Computed values

Formula	Case	Functional	Remark	Oxygen-17 quadrupolar coupling C_Q [MHz]	EFG tensor asymmetry
amorphous InGaZnO₄ generated with a cooling rate of 3 K/ps	O atom (bonded to 1 In and 2 Ga; 3.65 Å from the defect) at interstitial H (charge +1; as a hydroxyl; nearest metals In at 2.6 Å, Zn at 2.6 Å, In at 2.6 Å, Ga at 2.7 Å and Zn at 2.9 Å)	r2SCAN	such values missed their lab check; a learned potential made the glass; includes a lasting rearrangement of the glass	4.90	0.31